Computed values

r2SCAN meta-GGA run on Tl3SeO3F3 (space group R3m) finished: optical reflectivity at a wavelength of 589 nm = 18.71 %, refractive index at a wavelength of 193 nm = 2.270, imaginary part of the refractive index at 193 nm = 0.932
optB86b-vdW run on Co2LiZr2 (space group Immm) finished: optical reflectivity at a wavelength of 589 nm = 55.33 %, refractive index at a wavelength of 589 nm = 3.540, imaginary part of the refractive index at 589 nm = 3.329, refractive index at a wavelength of 193 nm = 0.695, imaginary part of the refractive index at 193 nm = 2.165
DFT (PBEsol) run on TaNbRh6 (space group P4/mmm), -1.5% biaxial strain in the (001) plane finished: optical reflectivity at a wavelength of 589 nm = 61.32 %, refractive index at a wavelength of 589 nm = 4.590, imaginary part of the refractive index at 589 nm = 4.027, refractive index at a wavelength of 193 nm = 0.864, imaginary part of the refractive index at 193 nm = 2.329
DFT (PBEsol) run on MoIr (space group Pmma), on the lattice of NbIr finished: optical reflectivity at a wavelength of 589 nm = 62.06 %, refractive index at a wavelength of 193 nm = 0.945